ωB97X-D3(BJ) gives the transition state for the gas-phase protolysis reaction MoCl2I3 + HI → MoClI4 + HCl (doublet path) a modulus of the imaginary frequency ω‡ of 576 cm⁻¹, a Hirshfeld charge of the first reactant fragment of -0.03 e and a fragment spin population of reactant 1 of 0.99. B3LYP-D4/C-PCM predicts that the first transition state in the aqueous cleavage of the Hf-O bond of Hf(OH)3-OZr(OH)3 (a cluster model of doped or mixed HfO2) by H2O2 (keeping its O-O bond) (3 further explicit waters, etchant at 1 mol/L, a path on which the metal first binds the new group; at this point: Hf-O forms) has a modulus of the imaginary frequency ωi of 87 cm⁻¹, a bond-forming Hf–O distance of 3.007 Å and a forming bond–leaving group bond angle of 70 °. B3LYP-D4/C-PCM gives the third transition state of the Ga-As cleavage reaction in the aqueous etching of GaAs by H3PO4 (modeled with the Ga(OH)2(H2O)-AsH2 cluster) (4 further explicit waters, etchant at 1 mol/L, a path on which the metal first binds the new group; at this point: Ga-As breaks) a modulus of the imaginary frequency ωi of 52 cm⁻¹. ωB97X-D3(BJ) gives the transition state of the gas-phase protolysis WH2Cp2 + CH3CH2OH → WH(CH3CH2O)Cp2 + H2 (singlet path) a modulus of the imaginary frequency ω‡ of 1368 cm⁻¹, a W–H distance for the extra bond between the two reactants of 2.41 Å, a Mayer bond order for the additional inter-reactant W-H bond of 0.12 and a Hirshfeld charge of the first reactant fragment of 0.25 e. ωB97X-D3(BJ) gives the transition state of the gas-phase protolysis Co(EtCp)2 + HCl → Co(EtCp)Cl + EtCpH (doublet path, step 2 of 2; EtCpH: 1-ethylcyclopentadiene) a modulus of the imaginary frequency ω‡ of 77 cm⁻¹, a Hirshfeld charge of the first reactant fragment of 0.52 e and a fragment spin population of reactant 1 of 0.97. ωB97X-D3(BJ) predicts that the transition state for the gas-phase protolysis reaction TiBr4 + CH3CH2OH → Ti(CH3CH2O)Br3 + HBr (singlet path) has a modulus of the imaginary frequency ω‡ of 826 cm⁻¹ and a Hirshfeld charge of the first reactant fragment of -0.10 e. ωB97X-D3(BJ) predicts that the transition state of the gas-phase oxidative addition Rh(Me-amd)(CO)2 + SiH2Cl2 → Rh(Me-amd)(SiH2Cl)Cl(CO)2 (singlet path; Me-amd: N,N'-dimethylacetamidinate) has a modulus of the imaginary frequency ω‡ of 126 cm⁻¹ and a Hirshfeld charge of the first reactant fragment of 0.24 e.